1. Mg₃Cd₃S₃Te₂Se (No. 157): PBE a 7.514 Å, lattice constant c 7.024 Å